{"compound": "MgZn3Se4", "space_group": "P-43m", "system": "Si on Se's site, an ordered alloy", "method": "r2SCAN", "distance from the Si atom to its nearest neighbour, Se (charge +4) [Å]": 2.34, "displacement of the Si atom from the lattice site (charge +4) [Å]": 2.44, "distance from the Si atom to its nearest neighbour, Zn (charge +2) [Å]": 2.27, "displacement of the Si atom from the lattice site (charge +2) [Å]": 1.82}